Simulation summary

crystal; case; theory; remark; result
amorphous Ga-Zn oxide (Ga:Zn = 1:2); "Zn atom (bonded to 4 O; 4.00 Å from the defect) at an O vacancy holding two H (charge 0; as two H on metals; the missing O was bonded to 2 Ga and 1 Zn; nearest metals Ga at 1.8 Å, Zn at 2.0 Å, Zn at 2.5 Å, Zn at 2.6 Å and Zn at 3.5 Å)"; r2SCAN; "such values missed their lab check; a learned potential made the glass; includes a lasting rearrangement of the glass"; "⁶⁷Zn quadrupole coupling C_Q (eQV_zz/h) 21.3 MHz; electric field gradient asymmetry parameter 0.34"
an isolated pair of neutral Mg and Ba atoms; lowest electronic state found, classical scattering by the repulsive part of the potential, by centre-of-mass energy; scalar-relativistic Hartree-Fock; not checked against measurements; "MTCS at 100 eV 4.47 Å²; MTCS at 300 eV 2.43 Å²; MTCS at 1000 eV 1.20 Å²; MTCS at 3000 eV 0.560 Å²"
step in which adsorbed CH3C(C)CC(CH)CH2 and adsorbed O react to give adsorbed CH2C(C)CC(CH)CH2 and adsorbed OH on Ru(10-15); -; r²SCAN+rVV10//rev-vdW-DF2; the same calculation in rev-vdW-DF2 missed its lab check; activation energy relative to the separately adsorbed reactants 1.08 eV
OH-terminated m-HfO2(-111) (terminal OH: 2.3 nm⁻², bridging OH: 2.3 nm⁻²); "C atom (in C6H17HfN2O; bonded to 3 H and C; one of 2 alike) of the adsorbed product of the step O-Hf(NEtMe)3* + H2O → O-Hf(NEtMe)2(OH)* + HNEtMe (earlier: Hf(NEtMe)4 binds at O-H and loses NEtMe as HNEtMe), surface coverage 0.76 nm⁻²"; PBEsol ΔSCF on r²SCAN+rVV10 geometries; "its lab check passed, but had no case like this; the product may have lower forms"; C 1s binding energy (referenced to the vacuum level of the adsorbate-free surface, calibrated to one measured line) 290.01 eV